compound & case & theory & remark & result \\
\hline
AlN (10$\bar{1}$0) surface, NH$_{2}$:Al = 1:1 and H:N = 1:1 in the top layer, NH$_{2}$ on Al and H on N & reaction N-AlCl2* + H → N-AlCl* + HCl (ligand's removal by a hydrogen atom; following N-H* + AlCl3 → N-AlCl2* + HCl; the grafted Al is bonded to one N and two NH2 of the surface), 0.93 nm² cell & transition-state theory on ωB97M-V//r²SCAN+rVV10 & not checked against measurements; the products lie above the transition state & log10 of the reaction rate per free site in s⁻¹ from the gas at 1 Torr and 100 °C -10.8; log10 of the reaction rate per free site in s⁻¹ from the gas at 1 Torr and 200 °C -7.4; log10 of the reaction rate per free site in s⁻¹ from the gas at 1 Torr and 300 °C -5.1; log10 of the reaction rate per free site in s⁻¹ from the gas at 1 Torr and 400 °C -3.6 \\
(110)-oriented silicon with hydrogen surface termination outside the reaction site & band of the Si-H stretch of SiH bonded to three Si (2 modes per cell) at the reacting site before the step Si2H5* → SiH* + SiH4(g) (at two bonded surface atoms (Si-Si2H5 and Si-H)), 1.3 nm² cell & rev-vdW-DF2 & - & mean length of the bonds involved in the stretch 1.505 Å \\
SiH$_{3}$CH$_{3}$(a) → CH$_{3}$(a) + SiH$_{3}$(a) at the Si-terminated MoSi$_{2}$(112) surface, tetragonal polymorph & - & harmonic transition-state theory on r²SCAN+rVV10//rev-vdW-DF2 & the same calculation in rev-vdW-DF2 missed its lab check on barriers; the surface itself rearranges & 200 °C forward rate constant, log10(k/s⁻¹) -1.9; 300 °C forward rate constant, log10(k/s⁻¹) 0.4; 400 °C forward rate constant, log10(k/s⁻¹) 2.0; log₁₀(k_−1/s⁻¹), reverse step, per site with θ = 1 for each reacting adsorbate, T = 300 °C -9.9; reactive sticking coefficient at 300 °C (log10) -11.8 \\
Ru(CH3C(CH2)CC(CH2)CH3)(EtCp) adsorbed on Ru(10-11) & - & rev-vdW-DF2 & some starts fell apart, so it may be short-lived & net charge of the adsorbed species by Bader analysis -0.63 e; ΔWF on adsorption, 1.59 nm² per adsorbate -1.16 eV; maximum harmonic vibrational wavenumber of the adsorbate 3145 1/cm \\